r²SCAN with HSE06 band edges predicts that substitutional Li on the Zn site (LiZn) in tetragonal AgZn2GaSe4 (I-42m) has a (0/-) charge transition level above the VBM of 0.06 eV and a (0/-) charge transition level below the CBM of 1.77 eV.
HSE06 gives substitutional Si on the Al site (SiAl) in quartz-type aluminum arsenate a (+/-) charge transition level above the VBM of 5.17 eV and a (+/-) charge transition level below the CBM of 1.11 eV.
HSE06 gives P on Si's site in SiS2 (P21/c) a (+/0) charge transition level above the VBM of 2.56 eV, a (+/0) charge transition level below the CBM of 1.52 eV, a (0/-) charge transition level above the VBM of 2.64 eV and a (0/-) charge transition level below the CBM of 1.44 eV.
r²SCAN with HSE06 band edges predicts that interstitial H in Zn4O(AsO4)2 (P21/c) has a (+/0) charge transition level above the VBM of 3.77 eV and a (+/0) charge transition level below the CBM of 0.04 eV.